DFT results

delafossite InAgO2 in R-3m, +1.12% shear strain between [1-100] and [11-20] / SCAN / electron effective mass: 0.31 m₀
ordered Sn0.25Ge0.5Si0.25O2 in Cmmm, No. 65, -1.6% uniaxial strain parallel to [010] / PBEsol / electron effective mass: 0.26 m₀
CB4Cl6O in R3m, No. 160, applied [0001]–[11-20] shear of +1.5% / rev-vdW-DF2 (remark: doubtful: the result may have an error that comes from the set-up or the analysis) / electron effective mass: 2.35 m₀
Li5PS4Cl2 in Amm2, No. 38, -4.5% strain along the [010] axis, no transverse cell relaxation / PBEsol / electron effective mass: 1.18 m₀
CO2 in P42/mnm, No. 136, at 1 GPa / revTPSS / electron effective mass: 0.73 m₀
CaNa2Se2 in P-3m1, on the lattice of CaAg2Se2 / r2SCAN / electron effective mass: 0.25 m₀
Ba2SrTe3 in P-3m1, No. 164 / r2SCAN / electron effective mass: 0.38 m₀
TiSi3O8 in P2/m, No. 10, under biaxial strain of +1% in the (001) plane / revTPSS (remark: doubtful) / electron effective mass: 1.09 m₀
Ge4Sb2S7 in R-3m, No. 166, -3% uniaxial strain parallel to [1-100] / r2SCAN+rVV10 (remark: doubtful: the gap is so narrow that the bands may be inverted) / electron effective mass: 0.22 m₀
ordered Bi2S0.5Se0.5Te2 in Cm, No. 8 / optB88-vdW / electron effective mass: 0.13 m₀
CdAt2 in R-3m / LDA / electron effective mass: 0.10 m₀
zinc-blende BeS in F-43m / PBEsol+D3(BJ) / electron effective mass: 0.35 m₀
ordered Si0.5Ge0.5 in P3m1, No. 156 / r2SCAN / electron effective mass: 0.26 m₀
NbSeSH in R3m, No. 160, -1.5% uniaxial strain parallel to [11-20] / HSE06+D3 (remark: doubtful) / electron effective mass: 0.62 m₀
ordered Ba0.5Sr0.5ZrO3 in Imm2, No. 44, -2% uniaxial strain parallel to [100] / AM05 / electron effective mass: 0.65 m₀
CdK2SiTe4 in Fmm2, No. 42, under biaxial strain of +1.5% in the (010) plane / r2SCAN+rVV10 / electron effective mass: 0.58 m₀
MnCa2SbO6 in C2/m, No. 12 / AK13 (remark: not the ground state) / electron effective mass: 1.34 m₀
NbTlOBr4 in C2, No. 5, under biaxial strain of +1.6% in the (010) plane / rev-vdW-DF2 (remark: doubtful: the k-points may have missed a band edge, or a crossing of bands) / electron effective mass: 0.83 m₀
SrLa2TiO6 in R-3 / PBEsol (remark: doubtful) / electron effective mass: 1.82 m₀
SnBr2 in Pnma, No. 62, +1.5% uniaxial strain parallel to [001] / LDA / electron effective mass: 0.45 m₀
SnHf2S4Se2 in P3m1, No. 156, at 2 GPa / GLLB-SC / electron effective mass: 0.48 m₀
AlNaSiTe4 in I-4, No. 82 / PBEsol / electron effective mass: 2.37 m₀
NiCs2BrCl5 in I4mm, No. 107, +2.4% biaxial (001) strain at constant perpendicular cell length / PBEsol (remark: doubtful) / electron effective mass: 1.06 m₀
KNbO3 in P4mm, +1.8% shear strain between [110] and [001] / WC (remark: doubtful: the cells may differ in a second way, such as a distortion that only some of them made, so their differences needn't come from the stated change) / electron effective mass: 0.52 m₀